Calculated properties

transition-state theory on rev-vdW-DF2//r²SCAN+rVV10 predicts that the reaction Ru(EtCp)(dmpd) → C14H19Ru* + H* (by C-H scission; Ru(EtCp)(dmpd) = (2,4-dimethylpentadienyl)(ethylcyclopentadienyl)ruthenium) at a full inhibitor layer of butanethiol (bound by BuSH → C4H9S* + ½ H2; 6.1 per nm²), less one molecule per cell, on bare copper(111) (lateral cell area 1.48 nm², under 10 Pa of gas) (remark: not checked against measurements; a product has no bond to the surface, and might desorb; an unconfirmed saddle; with estimated vibrations) has a log10(r_net / s⁻¹) per site at 150 °C, competing reactions neglected of -33.3, a log10(r_net / s⁻¹) per site at 250 °C, competing reactions neglected of -27.2 and a log10(r_net / s⁻¹) per site at 350 °C, competing reactions neglected of -22.9. transition-state theory on HSE06-D3(BJ)//r²SCAN+rVV10 gives the reaction O-H* + Ni(dmap)2 → O-Ni(dmap)* + Hdmap (Ni(dmap)2 = bis(1-dimethylamino-2-propoxo)nickel) at a full inhibitor layer of (dimethylamino)trimethylsilane (bound by SiMe3(NMe2) + H* → SiC3H9* + C2H7N; 2.8 per nm²) on a-SiO₂ (4.1 OH/nm²) (lateral cell area 1.45 nm², under 10 Pa of gas) (remark: not checked against measurements; crowded by its periodic images; from a constrained structure, not a true saddle; its electronic state is in doubt; one patch of a glass that a learned potential made; the final products' energy is unknown; the slab has a lower form; with estimated vibrations) a log10(r_net / s⁻¹) per site at 150 °C, competing reactions neglected of -31.9, a log10(r_net / s⁻¹) per site at 250 °C, competing reactions neglected of -26.7 and a log10(r_net / s⁻¹) per site at 350 °C, competing reactions neglected of -23.2. transition-state theory on optB88-vdW//r²SCAN+rVV10 gives the reaction Ru(C6H6)(chd·H)* + H2 → Ru(chd·H)(H2)* + C6H6 (with the co-reactant's H-H bond parted) on Ru(C₆H₆)(chd)-exposed amorphous HfO₂ (6.7 OH·nm⁻²) carrying O-Ru(C₆H₆)(chd·H)* from reaction with O-H* (lateral cell area 1.19 nm², under 10 Pa of gas) (remark: not checked against measurements; a lower path may exist; a structure isn't fully relaxed; one patch of a glass that a learned potential made; the saddle may be that of another motion; with estimated vibrations) a log10(r_net / s⁻¹) per site at 150 °C, competing reactions neglected of -11.7, a log10(r_net / s⁻¹) per site at 250 °C, competing reactions neglected of -8.8, a log10(r_net / s⁻¹) per site at 350 °C, competing reactions neglected of -6.9 and a log10(r_net / s⁻¹) per site at 450 °C, competing reactions neglected of -5.4. transition-state theory on rev-vdW-DF2//r²SCAN+rVV10 gives the reaction C6H4N3* + H2 → benzotriazole + H* at a full inhibitor layer of benzotriazole (bound by benzotriazole → C6H4N3* + ½ H2; 5.0 per nm²) on clean TiN(100) (lateral cell area 1.78 nm², under 10 Pa of gas) (remark: r2SCAN+rVV10 missed its lab check on layers' densities and losses; the loss may only thin the layer) a log10(r_net / s⁻¹) per site at 150 °C, competing reactions neglected of -11.3, a log10(r_net / s⁻¹) per site at 250 °C, competing reactions neglected of -7.4, a log10(r_net / s⁻¹) per site at 350 °C, competing reactions neglected of -4.9 and a log10(r_net / s⁻¹) per site at 450 °C, competing reactions neglected of -3.1. transition-state theory on rev-vdW-DF2//r²SCAN+rVV10 gives the reaction Si(OH)(OtBu)3 → Si(OH)(OtBu)2* + OtBu* (Si(OH)(OtBu)3 = tris(tert-butoxy)(hydroxy)silane) at a full inhibitor layer of aniline (bound by aniline → C6H6N* + ½ H2; 1.9 per nm²) on bare ruthenium(0001) (lateral cell area 1.57 nm², under 10 Pa of gas) (remark: not checked against measurements; from a constrained structure, not a true saddle; the final products' energy is unknown; the inhibitors move aside, over an unknown barrier; with estimated vibrations) a log10(r_net / s⁻¹) per site at 150 °C, competing reactions neglected of -33.4, a log10(r_net / s⁻¹) per site at 250 °C, competing reactions neglected of -27.7 and a log10(r_net / s⁻¹) per site at 350 °C, competing reactions neglected of -23.9. transition-state theory on rev-vdW-DF2//r²SCAN+rVV10 predicts that the reaction MoOCl4 → MoOCl3* + Cl* on (110)-oriented W with a (2×1) superstructure of O in threefold hollows (one O per two surface W atoms) (lateral cell area 1.13 nm², under 10 Pa of gas) (remark: this method missed its lab check on sticking probabilities; a structure isn't fully relaxed; includes a rearrangement of the surface; with estimated vibrations) has a log10(r_net / s⁻¹) per site at 150 °C, competing reactions neglected of 4.2, a log10(r_net / s⁻¹) per site at 250 °C, competing reactions neglected of 4.2, a log10(r_net / s⁻¹) per site at 350 °C, competing reactions neglected of 4.1 and a log10(r_net / s⁻¹) per site at 450 °C, competing reactions neglected of 4.1. transition-state theory on rev-vdW-DF2//r²SCAN+rVV10 gives the reaction MoF6 → MoF4* + F* + F* at a full inhibitor layer of trimethoxy(propyl)silane (bound by Si(nPr)(OMe)3 → SiC5H13O2* + CH2O* + ½ H2; 2.0 per nm²) on bare molybdenum(110) (lateral cell area 1.54 nm², under 10 Pa of gas) (remark: not checked against measurements; from a constrained structure, not a true saddle; the adsorbed precursor is ionized, so this holds only at about one per cell; the inhibitors move aside, over an unknown barrier; the rate leaves out the wait in a deeper state, so may be far too fast; the top may be a constrained point on the way into the layer; with estimated vibrations) a log10(r_net / s⁻¹) per site at 250 °C, competing reactions neglected of 4.2, a log10(r_net / s⁻¹) per site at 400 °C, competing reactions neglected of 4.1 and a log10(r_net / s⁻¹) per site at 550 °C, competing reactions neglected of 3.8. transition-state theory on rev-vdW-DF2//r²SCAN+rVV10 gives the reaction O-H* + MoO2Cl2 → O-MoO2Cl* + HCl at a full inhibitor layer of pinacolborane (bound by HBpin + H* → BC6H12O2* + H2; 2.7 per nm²), less one molecule per cell, on amorphous Al2O3 with 7.2 OH per nm² (1.11 nm² cell, gas at 10 Pa) (remark: not checked against measurements; one patch of a glass that a learned potential made; other bonds change too; the slab has a lower form; with estimated vibrations) a log10(r_net / s⁻¹) per site at 250 °C, competing reactions neglected of 2.1, a log10(r_net / s⁻¹) per site at 400 °C, competing reactions neglected of 1.4 and a log10(r_net / s⁻¹) per site at 550 °C, competing reactions neglected of 0.9.